| formula | space group | system | method | result |
|---|---|---|---|---|
| CaZrSi2 (calcium zirconium silicide) | Amm2, No. 38 | (010)-oriented surface, 10.2 Å film | r2SCAN | density of states at the Fermi level 0.667 states/eV per atom |
| AlGaAsSb | Cm, No. 8 | (010)-oriented surface, 6.3 Å film | PET-OMat-S (machine-learned potential) | surface energy 0.50 J/m² |